DFT results

DFT-HSE06 gives chalcopyrite CuInTe2(110) surface (slab thickness = 6.5 Å) an ionization energy of 5.3 eV. HSE06@PBE predicts that ZnSnO3(100) surface (C2/m) (slab thickness = 12.6 Å) has an ionization energy of 7.6 eV. BLYP predicts that Li2NbBiO6(11-20) surface (R-3) (slab thickness = 5.2 Å) has an ionization energy of 6.5 eV. DFT-r2SCAN gives Ag2S(010) surface (Cmcm) (slab thickness = 6.9 Å) an ionization energy of 6.1 eV. PBE+D3 predicts that rutile GeO2(001) surface (P42/mnm) (slab thickness = 5.8 Å) has an ionization energy of 8.1 eV. optB88-vdW predicts that a nanosheet of WMo2S3Se3 (Cm) (1 monolayer) (remark: doubtful) has an ionization energy of 5.9 eV. PBE0@PBE gives the (111) surface of diamond cubic Si (Fd-3m) (6.3 Å film, hydrogen-capped) an ionization energy of 5.6 eV. DFT (LDA) gives a sheet of Si3H (P-3m1) (1 layer) an ionization energy of 4.7 eV. HSE06@PBE gives TaNbO5(010) surface (P21/m) (slab thickness = 3.9 Å) an ionization energy of 8.0 eV. r2SCAN+D3(BJ) gives a sheet of GeSSe (P3m1) (2 layers) (remark: doubtful) an ionization energy of 5.7 eV. DFT-HSE06 predicts that the P(Se) defect in a sheet of Sn2PtS4Se2 (1/6 substitution) has an ionization energy of 6.6 eV. HSE06@PBE predicts that Cs2SnBr2I4(110) surface (Imm2) (slab thickness = 20.6 Å) has an ionization energy of 6.4 eV. DFT-PBE predicts that the (010) surface of alpha-SnS (Pnma) (4.0 Å film) has an ionization energy of 5.0 eV. In the lab, SnS (Pnma) shows an ionisation energy of 4.71 eV (single crystal, 300 K, XPS). HSE06@PBE predicts that the (010) surface of InGaS3 (Cm) (7.6 Å film) has an ionization energy of 7.0 eV. PBE0@PBE gives the (100) surface of GeSiO4 (P21) (4.4 Å film) an ionization energy of 10.1 eV. HSE06@PBE predicts that chalcopyrite AgInTe2(110) surface (slab thickness = 7.0 Å) has an ionization energy of 5.7 eV. DFT-PBE gives RbCd4As3(11-20) surface (R-3m) (slab thickness = 8.9 Å) an ionization energy of 3.9 eV. r2SCAN+rVV10 predicts that a nanosheet of BN (Fmm2) (3-layer slab) has an ionization energy of 5.9 eV. DFT-PBE predicts that CaV2O6(010) surface (C2/m) (slab thickness = 7.3 Å) has an ionization energy of 7.2 eV. HSE06@PBE gives CaCd2Sb2(10-11) surface (P-3m1) (slab thickness = 10.6 Å) an ionization energy of 4.6 eV. DFT-r2SCAN predicts that the (010) surface of Sc3In2GaN6 (C2/m) (14.4 Å film) has an ionization energy of 4.2 eV. DFT-PBEsol predicts that the (100) surface of La2Si3N4O3 (P-421m) (3.9 Å film) has an ionization energy of 4.5 eV. optB88-vdW gives ordered Mg0.5Zn0.5O(010) surface (Pmc21) (slab thickness = 16.8 Å) an ionization energy of 5.1 eV. DFT-PBE predicts that ordered Sc0.5In0.5N(10-10) surface (R-3m) (slab thickness = 3.8 Å) has an ionization energy of 4.4 eV.